First-principles data

monoclinic rhodium manganese nickel selenide RhMnNi<sub>2</sub>Se<sub>8</sub> (C2/m, monoclinic); PBEsol (remark: not the ground state; doubtful: it includes the strain energy of another functional's geometry); energy of mixing from RhNi3Se8 and RhMn3Se8 in the P-3m1 structure: 15.66 meV/atom